{"compound": "Fe5Ga", "space_group": "C2/m", "system": "+1.6% uniaxial strain along [010]", "method": "DFT-r2SCAN", "volume [Å³ per atom]": 12.1}
{"compound": "ordered InAl₀.₅Ga₀.₅BN₃", "space_group": "#1", "system": "external pressure of 4.5 GPa", "method": "DFT-PBEsol", "volume [Å³ per atom]": 10.8}
{"compound": "ordered In₂SnTe₀.₅S₀.₅", "space_group": "#82", "method": "OFR2", "volume [Å³ per atom]": 33.0}
{"compound": "niobium diphosphide", "space_group": "#12", "system": "(001) in-plane biaxial strain of -1%", "method": "DFT-HSE06", "volume [Å³ per atom]": 15.5}
{"compound": "LiNaHgF₆", "space_group": "#149", "method": "HISS+SOC", "volume [Å³ per atom]": 13.2}
{"compound": "BaHfSb2", "space_group": "C2/m", "method": "DFT-PBEsol", "volume [Å³ per atom]": 30.9}
{"compound": "Ba₂GaNbO₆", "space_group": "#225", "method": "DFT-PBEsol", "volume [Å³ per atom]": 12.9}
{"compound": "SnGeSi4", "space_group": "Imm2", "system": "at 1 GPa", "method": "DFT-r2SCAN", "volume [Å³ per atom]": 22.4}